Computed values

Within MACE-MPA-0+D3(BJ) (machine-learned potential), C2N2O6S2 in C2/c, monoclinic (remark: doubtful: it relaxed to a cell whose proportions differ from the given one's by over 8%) is found to have a formation enthalpy of -0.79 eV/atom.

NbPtS4 in P2/m was studied in LAK (remark: doubtful: it includes the strain energy of another functional's geometry), where its formation enthalpy equals -0.68 eV/atom.

LuSi2 in I41/amd, tetragonal was studied in LDA (remark: doubtful: it includes the strain energy of another functional's geometry), where its formation enthalpy equals -0.49 eV/atom.

Within r²SCAN, Ba2Mg4PbSn3 in P-4m2, tetragonal is found to have a formation enthalpy of -0.56 eV/atom.

CdIn4P4S in R3m, rhombohedral was studied in PET-OMat-S (machine-learned potential), where its formation enthalpy equals -0.31 eV/atom.

V5W3Pd4 in Imm2 was studied in r2SCAN+SOC (remark: doubtful: it includes the strain energy of another functional's geometry), where its formation enthalpy equals -0.12 eV/atom.

CoNi4Ru2Ge4 in P3m1, trigonal was studied in r²SCAN (remark: doubtful: it includes the strain energy of another functional's geometry), where its formation enthalpy equals -0.10 eV/atom.

Mg3CdIr4Rh4Al4 in P-43m, cubic was studied in GGA-PBEsol, where its formation enthalpy equals -0.64 eV/atom.

Within rev-vdW-DF2, TiSTe in Aem2 is found to have a formation enthalpy of -1.10 eV/atom.

Within r2SCAN+D3(BJ), HfW2S8 in P-3m1, trigonal is found to have a formation enthalpy of -0.67 eV/atom.

Within r²SCAN, TaNi6Cd in P4/mmm, tetragonal is found to have a formation enthalpy of -0.14 eV/atom.

Within SevenNet-0 (machine-learned potential), ZnRhCo2C in P4/mmm, tetragonal is found to have a formation enthalpy of -0.10 eV/atom.